Simulation summary

gas-phase reaction NiCl2 + H2 → NiHCl + HCl
functional: transition-state theory on CCSD(T)//ωB97M-V
remark: not checked against measurements; the saddle lies below the separated products; the program warned about an electronic state; a large T1 diagnostic; oxidative addition wasn't searched
log10 of the rate per molecule in s⁻¹ under 100 Pa of the co-reactant (200 °C): -7.7
log10 of the rate per molecule in s⁻¹ under 100 Pa of the co-reactant (300 °C): -5.4
log10 of the rate per molecule in s⁻¹ under 100 Pa of the co-reactant (400 °C): -3.7